First-principles data

rhombohedral AlF3, La_Al defect / r2SCAN with HSE06 band edges + a polaron self-interaction correction (remark: less sure for a partly filled d or f shell; the host's gap may be too narrow) / (0/+) thermodynamic transition level above the valence band edge: 2.19 eV / (0/+) thermodynamic transition level below the conduction band edge: 8.32 eV
Al7InN8 (space group No. 8), B_i defect, alloy with an ordered atomic arrangement / G0W0 from r2SCAN + r2SCAN relaxation energies (remark: a lower state may be missing; the host's gap may be too narrow; not converged with the cell's size; not checked against measurements) / (+/2+) thermodynamic transition level above the valence band edge: 3.10 eV
OH on S's site in free-standing monolayer 1T-SnS2 / r2SCAN+rVV10 + SOC (remark: a shallow level, mostly set by the cell's size; depends on the cell's size; such values missed their lab check) / (0/+) thermodynamic transition level above the valence band edge: 1.56 eV / (0/+) thermodynamic transition level below the conduction band edge: 0.40 eV / (+1/0) charge transition level relative to the vacuum level: -5.55 eV
V_In in free-standing monolayer InSe / hybrid DFT (HSE06) (remark: such values missed their lab check) / (−/+) thermodynamic transition level above the valence band edge: 0.90 eV / (−/+) thermodynamic transition level below the conduction band edge: 1.37 eV / (+1/-1) charge transition level relative to the vacuum level: -5.53 eV
zinc-blende BN, Ta_i defect / DD-RSH-CAM (remark: a lower state may be missing; not converged with the cell's size; spin-orbit coupling matters here, and is left out; less sure for a partly filled d or f shell; the guest may have taken a host atom's site; this method missed its lab check) / (+/3+) thermodynamic transition level above the valence band edge: 2.31 eV / (+/3+) thermodynamic transition level below the conduction band edge: 4.23 eV / (−/+) thermodynamic transition level above the valence band edge: 4.55 eV / (−/+) thermodynamic transition level below the conduction band edge: 1.99 eV
3C-SiC (space group No. 216), Ni_Si defect, spin-polarized, total moment 1 μB at charge state +1 and 2 μB at charge state 0 / DFT (r2SCAN) (remark: this method missed its lab check) / (0/+) thermodynamic transition level above the valence band edge: 0.41 eV / (0/+) thermodynamic transition level below the conduction band edge: 1.31 eV
α-Al2O3, Va_O–C_O pair, lowest-energy structure taken separately for each charge / hybrid DFT (HSE06) (remark: its two charges lie on unlike sites or axes; not checked against measurements) / (0/+) thermodynamic transition level above the valence band edge: 4.00 eV / pressure dependence of the (+1/0) level above E_V, d(E_T − E_V)/dP: 2 meV/GPa / pressure coefficient of E_C − ε(+1/0): 49 meV/GPa
tetragonal PbTiO3 (space group P4mm), Bi on Pb's site / DD-RSH-CAM (remark: spin-orbit coupling matters here, and is left out; this method missed its lab check) / (0/+) thermodynamic transition level above the valence band edge: 2.81 eV / (0/+) thermodynamic transition level below the conduction band edge: 1.07 eV
N on O's site in amorphous In-Zn oxide (In:Zn = 1:1), at an O site originally bonded to In at 2.08 Å, In at 2.12 Å, In at 2.15 Å / DFT (r2SCAN) (remark: a learned potential made the glass; not checked against measurements, and a related check on crystals missed; one site in one model; may include the glass's own relaxation; includes a lasting rearrangement of the glass) / (−/+) thermodynamic transition level above the valence band edge: 0.23 eV
one excess Zn atom in hydrogenated a-SiCN at 39 at.% H, averaged over the lowest-energy site in each cell / PBEsol on r2SCAN geometries (remark: not checked against measurements; the glass is a bond-switching model) / (0/2+) thermodynamic transition level above the valence band edge: 0.73 eV
B-Ta2O5 (space group No. 15), Pt_i defect / r2SCAN with HSE06 band edges (remark: a lower state may be missing; spin-orbit coupling matters here, and is left out; less sure for a partly filled d or f shell; an unsure finite-size correction; the carriers may be the host's own; a charge may not be stable; the host's gap is unsure) / (4+/5+) thermodynamic transition level above the valence band edge: 0.59 eV / (4+/5+) thermodynamic transition level below the conduction band edge: 4.15 eV
substrate-free 1L 2H-MoTe2 with one Li adatom / rev-vdW-DF2 (remark: a carrier spreads over the cell; such values missed their lab check) / (0/+) thermodynamic transition level above the valence band edge: 0.81 eV / (0/+) thermodynamic transition level below the conduction band edge: 0.30 eV / (+1/0) charge transition level relative to the vacuum level: -4.27 eV / (−/0) thermodynamic transition level above the valence band edge: 1.41 eV / (−/0) thermodynamic transition level below the conduction band edge: -0.30 eV / (0/-1) charge transition level relative to the vacuum level: -3.67 eV